According to r²SCAN, Cr on amorphous SiO2 (remark: a learned potential made the glass) has a metal gate effective work function of 4.051 eV and a work function of the metal surface exposed by separating the interface of 4.006 eV.

According to r²SCAN, a largely disordered Sr gate on a-Al<sub>2</sub>O<sub>3</sub>, interfacial oxygen 7 nm⁻² (remark: a learned potential made the glass; this method failed its lab check) has a metal gate effective work function of 3.204 eV.

According to r²SCAN, a crystalline RuTa gate on a-ZrO<sub>2</sub> (remark: a learned potential made the glass; this method failed its lab check) has a metal gate effective work function of 3.828 eV.

At the r²SCAN level, a largely disordered Os<sub>3</sub>Tl gate on a-HfO<sub>2</sub> (remark: a learned potential made the glass; this method failed its lab check) shows a metal gate effective work function of 4.343 eV.

According to r²SCAN, a CuW gate on a-Al<sub>2</sub>O<sub>3</sub> (remark: a learned potential made the glass; this method failed a lab check: effective work function on HfO₂) has a metal gate effective work function of 4.012 eV.

According to r²SCAN, a Ga<sub>3</sub>Be gate on a-HfO<sub>2</sub> (remark: a learned potential made the glass; this method failed a lab check: effective work function on HfO₂) has a metal gate effective work function of 3.674 eV.

According to r²SCAN, a crystalline W<sub>3</sub>ZrC<sub>4</sub> gate on a-Al<sub>2</sub>O<sub>3</sub>, interfacial oxygen 4.5 nm⁻² (remark: a learned potential made the glass; this method failed its lab check) has a metal gate effective work function of 4.375 eV.

At the r²SCAN level, a Ni<sub>3</sub>Al gate on a-SiO<sub>2</sub> (remark: a learned potential made the glass) shows a metal gate effective work function of 4.375 eV, a work function of the metal surface exposed by separating the interface of 4.466 eV and a work per unit area to separate the interface without relaxation of 0.751 J/m2.

At the r²SCAN level, crystalline IrV on amorphous Al2O3 with 7 O/nm² between them (remark: a learned potential made the glass; this method failed its lab check) shows a metal gate effective work function of 5.554 eV.

At the r²SCAN level, a Ni<sub>3</sub>Nb gate on a-HfSiO<sub>4</sub> (remark: a learned potential made the glass; this method failed a lab check: effective work function on HfO₂) shows a metal gate effective work function of 4.415 eV.

According to r²SCAN, a Ba gate on a-ZrO<sub>2</sub> (remark: a learned potential made the glass; this method failed a lab check: effective work function on HfO₂) has a metal gate effective work function of 3.589 eV.

According to r²SCAN, an In<sub>3</sub>Ru gate on a-SiO<sub>2</sub> (remark: a learned potential made the glass) has a metal gate effective work function of 4.077 eV, a work function of the metal surface exposed by separating the interface of 4.052 eV and a work per unit area to separate the interface without relaxation of 0.078 J/m2.